tetragonal phase of HfO₂ (space group P42/nmc) with La substituting 12.5% of cation sites and charge-compensating vacancies on 3.12% of O sites, the dopants stacked in consecutive adjacent cation planes normal to the polar phase's a axis, Hf₂₈La₄O₆₂ supercell, zero stress; r2SCAN+rVV10 (remark: the tetragonal cell is distorted, and is tetragonal only on average); mean Born dynamical charge of La: 4.27 e; mean Born dynamical charge of Hf: 5.22 e; mean Born dynamical charge of O: -2.63 e